Computed values

PBE+D3(BJ) predicts that triclinic ordered Al₁.₅In₀.₅BN₃ [P1] (remark: doubtful: it includes the strain energy of another functional's geometry) has a mixing enthalpy with respect to Cm AlInN₂ and Cm AlBN₂ of 53.20 meV/atom.